r2SCAN+D3(BJ) gives Si on the Al site (Si_Al) in InGaAl2N4 (I-42m, tetragonal) (sublattice concentration 1/8) a ΔE_sub of 2.17 eV.
MACE-MPA-0 (machine-learned potential) gives Ir on the Ti site (Ir_Ti) (12-fold site) in Ti5Se4 (I4/m, tetragonal) (sublattice concentration 1/15) a ΔE_sub of 0.62 eV.
DFT (r2SCAN) gives Pt on the Ru site (Pt_Ru) in YRuIn3 (Pm-3m, cubic) (sublattice concentration 1/6) (remark: doubtful) a ΔE_sub of -1.12 eV.
hybrid DFT (HSE06) predicts that As substituting for N (site 6 of 6) in Sc2In3GaN6 (Cm) (1 in 24) (remark: doubtful: it includes the strain energy of another functional's geometry) has a ΔE_sub of 3.85 eV.
DFT (r2SCAN) predicts that La on the Sr site (La_Sr) in SrHgPb (Cmc2_1, orthorhombic) (sublattice concentration 1/8) has a ΔE_sub of 0.08 eV.
hybrid DFT (HSE06) gives Sb on the Ge site (Sb_Ge) in YGe (Pnma, orthorhombic) (sublattice concentration 1/16) (remark: doubtful: it includes the strain energy of another functional's geometry) a ΔE_sub of 0.11 eV.
DFT (PBEsol) gives O on the N site (O_N) in NaTaN2 (I-42d, tetragonal) (sublattice concentration 1/16) a ΔE_sub of -1.47 eV.
DFT (r2SCAN) predicts that Mo on the Mn site (Mo_Mn) in MgMnPt2 (P4/mmm, tetragonal) (sublattice concentration 1/8) (remark: not the ground state; doubtful: it includes the strain energy of another functional's geometry) has a ΔE_sub of 2.35 eV.
DFT (LDA) predicts that Pb on the Ge site (Pb_Ge) in CaMnGe2O7 (C2, monoclinic) (sublattice concentration 1/6) (remark: doubtful: it includes the strain energy of another functional's geometry) has a ΔE_sub of 3.40 eV.
DFT (LDA) predicts that Au on the Ag site (Au_Ag) in KAgSe (P4/nmm, tetragonal) (sublattice concentration 1/8) (remark: doubtful: it includes the strain energy of another functional's geometry) has a ΔE_sub of 0.54 eV.
DFT (PBEsol) predicts that S on the As site (S_As) (site 3 of 3) in In4Ga4As3Sb5 (Pmm2, orthorhombic) (sublattice concentration 1/6) (remark: doubtful) has a ΔE_sub of -0.17 eV.
PET-OMat-S (machine-learned potential) gives K on the Ba site (K_Ba) (site 3 of 3) in Ba5Pd2Sn (Fmmm, orthorhombic) (sublattice concentration 1/20) a ΔE_sub of 0.61 eV.
rVV10 predicts that Se substituting for P (site 1 of 2) in In4P2AsSb (I-4) (1 in 10) (remark: doubtful: it includes the strain energy of another functional's geometry) has a ΔE_sub of -0.49 eV.
TM predicts that Se on the As site (Se_As) (next to 4 Ga) in Ga4BAs5 (I-4, tetragonal) (sublattice concentration 1/15) (remark: doubtful: it includes the strain energy of another functional's geometry) has a ΔE_sub of 0.76 eV.
MACE-MPA-0 (machine-learned potential) gives Se on the Ge site (Se_Ge) in beta-Ge3N4 (P6_3/m, hexagonal) (sublattice concentration 1/18) a ΔE_sub of 4.88 eV.
rev-vdW-DF2 gives Sb on the Se site (Sb_Se) (site 1 of 3) in ordered MoSe0.75Te1.25 (Pm, monoclinic) (sublattice concentration 1/6) (remark: doubtful) a ΔE_sub of 1.65 eV.
DFT (PBEsol) predicts that Cu on the Pt site (Cu_Pt) (12-fold site) in Pt5InGe (P4/mmm, tetragonal) (sublattice concentration 1/20) has a ΔE_sub of -0.06 eV.
hybrid DFT (HSE06) predicts that Fe on the Pt site (Fe_Pt) in MnP-type PtSi (sublattice concentration 1/16) has a ΔE_sub of 1.48 eV.
DFT (PBEsol) predicts that Ge on the Sn site (Ge_Sn) in Ag7Sn (Fm-3m, cubic) (sublattice concentration 1/4) has a ΔE_sub of 0.45 eV.
DFT (PBEsol) gives Cu substituting for Pt in PtAg3 (Pm-3m) (1 in 8) a ΔE_sub of 0.10 eV.
DFT (PBEsol) gives N on the P site (N_P) in GaP (P4_2/mnm, tetragonal) (sublattice concentration 1/16) a ΔE_sub of 0.56 eV.
vdW-DF-cx gives Pb on the In site (Pb_In) in Ag4InBi (F-43m, cubic) (sublattice concentration 1/4) (remark: doubtful: it includes the strain energy of another functional's geometry) a ΔE_sub of -0.18 eV.
SevenNet-0+D3(BJ) (machine-learned potential) predicts that Si on the P site (Si_P) in a sheet of GeP (sublattice concentration 1/18) has a ΔE_sub of 0.86 eV.
hybrid DFT (HSE06) predicts that Si on the Be site (Si_Be) in zinc-blende BeSe (F-43m, cubic) (sublattice concentration 1/27) (remark: doubtful: it includes the strain energy of another functional's geometry) has a ΔE_sub of 4.52 eV.